First-principles data

gas-phase dissociative ionization e⁻ + MgMe(OH) → Mg(OH) + CH3⁺ + 2 e⁻ | CCSD(T)//ωB97X-D3(BJ) (remark: not checked against measurements) | 0 K thermochemical threshold energy 12.55 eV
gas-phase dissociative ionization e⁻ + Ru(allyl)2(CO)2 → Ru(allyl)(CO)2 + allyl⁺ + 2 e⁻ | PBE0-D3(BJ)//ωB97X-D3(BJ) (remark: not checked against measurements) | 0 K thermochemical threshold energy 10.47 eV
reaction WCl5(AsH3)(g) + e⁻ → WCl4(AsH3)⁺(g) + Cl⁻(g) + e⁻ | PBE0-D3(BJ)//ωB97X-D3(BJ) (remark: not checked against measurements) | 0 K thermochemical threshold energy 6.83 eV
electron-impact dissociative attachment of HfH2F gas forming HfH2 and F⁻ | PBE0-D3(BJ)//ωB97X-D3(BJ) (remark: not checked against measurements; a structure keeps a stray imaginary mode) | 0 K thermochemical threshold energy 3.77 eV
the gas-phase dissociative ionization e⁻ + Sn(CH2tBu)Cl3 → Sn(CH2tBu)Cl2 + Cl⁺ + 2 e⁻ | B2GP-PLYP-D3(BJ)//ωB97X-D3(BJ) (remark: not checked against measurements) | 0 K thermochemical threshold energy 16.58 eV
the gas-phase ion-pair formation e⁻ + MoCl4(NCMe)2 → MoCl3(NCMe)2⁺ + Cl⁻ + e⁻, NCMe: acetonitrile | B2GP-PLYP-D3(BJ)//ωB97X-D3(BJ) (remark: not checked against measurements) | 0 K thermochemical threshold energy 5.37 eV
electron-attachment-induced fragmentation of vapor-phase SeHBr into SeBr⁻ and neutral H | ωB97M-V//ωB97X-D3(BJ) (remark: not checked against measurements) | 0 K thermochemical threshold energy 0.54 eV
the gas-phase ion-pair formation e⁻ + CHFI2 → CFI2⁺ + H⁻ + e⁻ | B2GP-PLYP-D3(BJ)//ωB97X-D3(BJ) (remark: not checked against measurements) | 0 K thermochemical threshold energy 11.02 eV
gas-phase dissociative ionization e⁻ + HfMe(NMe2) → HfMe⁺ + NMe2 + 2 e⁻ | ωB97M-V//ωB97X-D3(BJ) (remark: not checked against measurements; the spin-orbit correction may lower a closed shell slightly too much; spin-contaminated) | 0 K thermochemical threshold energy 10.30 eV
gas-phase dissociative ionization e⁻ + Fe(C4H6)(CO)3 → Fe(CO)3⁺ + 1,3-C4H6 + 2 e⁻, ligand: butadiene | B2GP-PLYP-D3(BJ)//ωB97X-D3(BJ) (remark: not checked against measurements) | 0 K thermochemical threshold energy 10.89 eV
gas-phase ion-pair process e⁻ + SiOCl(OH) → SiOCl⁺ + OH⁻ + e⁻ | B2GP-PLYP-D3(BJ)//ωB97X-D3(BJ) (remark: not checked against measurements) | 0 K thermochemical threshold energy 12.71 eV
reaction AsCl2(g) + e⁻ → AsCl⁺(g) + Cl⁻(g) + e⁻ | B2GP-PLYP-D3(BJ)//ωB97X-D3(BJ) (remark: not checked against measurements) | 0 K thermochemical threshold energy 8.50 eV
gas-phase dissociative electron attachment e⁻ + Ti(OiPr)4 → Ti(OiPr)3 + OiPr⁻ | r2SCAN-D4//ωB97X-D3(BJ) (remark: not checked against measurements) | 0 K thermochemical threshold energy 2.53 eV
electron-attachment-induced fragmentation of vapor-phase MnOBr into MnO⁻ and neutral Br | CCSD(T)//ωB97X-D3(BJ) (remark: not checked against measurements; spin-contaminated) | 0 K thermochemical threshold energy 1.74 eV
gas-phase dissociative ionization e⁻ + AlPhCl → AlCl⁺ + Ph + 2 e⁻ | PBE0-D3(BJ)//ωB97X-D3(BJ) (remark: not checked against measurements) | 0 K thermochemical threshold energy 11.11 eV
gas-phase ion-pair formation e⁻ + TaCl4(OSiMe3) → TaCl3(OSiMe3)⁺ + Cl⁻ + e⁻ | ωB97M-V//ωB97X-D3(BJ) (remark: not checked against measurements) | 0 K thermochemical threshold energy 6.55 eV
gas-phase dissociative ionization e⁻ + GeCl4(py) → GeCl3(py)⁺ + Cl + 2 e⁻, py: pyridine | r2SCAN-D4//ωB97X-D3(BJ) (remark: not checked against measurements) | 0 K thermochemical threshold energy 9.14 eV
electron-attachment-induced fragmentation of vapor-phase GeHBr into GeBr⁻ and neutral H | PBE0-D3(BJ)//ωB97X-D3(BJ) (remark: not checked against measurements) | 0 K thermochemical threshold energy 1.25 eV
electron-impact dissociative attachment of GeCl(OH)3 gas forming Ge(OH)3 and Cl⁻ | r2SCAN-D4//ωB97X-D3(BJ) (remark: not checked against measurements) | 0 K thermochemical threshold energy 0.45 eV
gas-phase dissociative electron attachment e⁻ + CH2=C=O → CH2C + O⁻, parent molecule: ketene | r2SCAN-D4//ωB97X-D3(BJ) (remark: not checked against measurements) | 0 K thermochemical threshold energy 6.12 eV
gas-phase dissociative ionization e⁻ + tBu-dad → (CH3)3CNCHCHNC(CH2)(CH3)2⁺ (rearranged) + H + 2 e⁻, parent molecule: 1,4-di-tert-butyl-1,4-diazabutadiene | ωB97M-V//ωB97X-D3(BJ) | 0 K thermochemical threshold energy 8.81 eV
gas-phase dissociative electron attachment e⁻ + SiCl2(NHtBu) → SiCl(NHtBu)⁻ + Cl | B2GP-PLYP-D3(BJ)//ωB97X-D3(BJ) (remark: not checked against measurements) | 0 K thermochemical threshold energy 2.53 eV
gas-phase dissociative ionization e⁻ + ZnCl2(SMe2) → ZnCl(SMe2) + Cl⁺ + 2 e⁻ | ωB97M-V//ωB97X-D3(BJ) (remark: not checked against measurements) | 0 K thermochemical threshold energy 17.59 eV
the gas-phase dissociative ionization e⁻ + Ru(NH2)3 → Ru(NH2)2⁺ + NH2 + 2 e⁻ | ωB97M-V//ωB97X-D3(BJ) (remark: not checked against measurements) | 0 K thermochemical threshold energy 10.58 eV
electron-impact dissociative attachment of YF3 gas forming YF2 and F⁻ | PBE0-D3(BJ)//ωB97X-D3(BJ) (remark: not checked against measurements) | 0 K thermochemical threshold energy 3.29 eV
TaCl4⁺ + NH2 + 2e⁻ channel in electron ionization of gas-phase TaCl4(NH2) | PBE0-D3(BJ)//ωB97X-D3(BJ) (remark: not checked against measurements) | 0 K thermochemical threshold energy 10.71 eV
RuF(NH2)⁺ + F + 2e⁻ channel in electron ionization of gaseous RuF2(NH2) | PBE0-D3(BJ)//ωB97X-D3(BJ) (remark: not checked against measurements; a ground state's spin is unsure) | 0 K thermochemical threshold energy 12.48 eV
gas-phase ion-pair formation e⁻ + Al(iBu)Cl2 → AlCl2⁻ + iBu⁺ (rearranged) + e⁻ | PBE0-D3(BJ)//ωB97X-D3(BJ) (remark: not checked against measurements) | 0 K thermochemical threshold energy 7.48 eV
gas-phase dissociative electron attachment e⁻ + Mo(EtCp)H2 → Mo(EtCp)H + H⁻ | PBE0-D3(BJ)//ωB97X-D3(BJ) (remark: not checked against measurements; a ground state's spin is unsure) | 0 K thermochemical threshold energy 2.17 eV
gas-phase dissociative electron attachment e⁻ + 4-NCC6H4NH2 → C7H5N2 (SMILES N#Cc1ccc([NH])cc1) + H⁻, parent molecule: 4-aminobenzonitrile | r2SCAN-D4//ωB97X-D3(BJ) (remark: not checked against measurements) | 0 K thermochemical threshold energy 3.13 eV
electron-attachment-induced fragmentation of vapor-phase WOBr3 into WOBr2⁻ and neutral Br | ωB97M-V//ωB97X-D3(BJ) (remark: not checked against measurements) | 0 K thermochemical threshold energy 0.98 eV
the gas-phase dissociative ionization e⁻ + Al(OAc)3 → Al(OAc)2 + OAc⁺ (rearranged) + 2 e⁻ | r2SCAN-D4//ωB97X-D3(BJ) (remark: not checked against measurements) | 0 K thermochemical threshold energy 13.62 eV